Ba2TiNbO6 in Fm-3m; DFT-r2SCAN (remark: the magnetic order is undecided); magnetization M 0.03 Bohr magnetons per atom
K3CoF6 in P-1; r²SCAN+U; density 3.18 g/cm3; energy relative to competing phases 6 meV per atom; vs experiment: K3CoF6 (cubic, Fm-3m): density = 3.11 g/cm³
LaCuZnP2 in P21/m; DFT-PBE; density 5.63 g/cm3; energy relative to competing phases -36 meV per atom; E_coh 3.97 eV/atom; Fermi-level density of states 0.01 per eV per atom
Ca3O(OH)4 in #164; r²SCAN+rVV10; density 2.52 g/cm3; energy relative to competing phases 20 meV per atom; E_coh 4.76 eV/atom